Calculated properties

interstitial B at the (103)[010] symmetric tilt grain boundary in C11b MoSi2 (Γ = 1/0.99 atoms/nm²) was studied in RPBE (remark: not checked against measurements), where its segregation energy of the most favorable segregation site, with respect to an interstitial site in bulk MoSi2 (negative for binding) equals -0.65 eV.

interstitial B at the coincidence interface of tetragonal MoSi2(110) with N-terminated wurtzite AlN(000-1) (areal solute density 1/0.71 nm⁻², commensurate 4:9 surface cells, θ = 0.1°, ε(AlN) = -2.8%, -3.1%) was studied in DFT-PBEsol (remark: not checked against measurements; an idealized interface, with no sites tried inside the AlN), where its segregation energy of the most favorable segregation site, with respect to an interstitial site in bulk MoSi2 (negative for binding) equals -2.29 eV.